DFT results

When an O monovacancy next to 2 La substituted for 2 Hf near the interface of amorphous In2O3 capped with amorphous HfO2 (distance from interface 1 into the amorphous HfO2: 5.4 Å) is calculated with HSE06 hybrid DFT (remark: one site in one model; this method missed its lab check), the A_iso(17O) of the atom with the highest spin population, q = +1 is -79.0 MHz.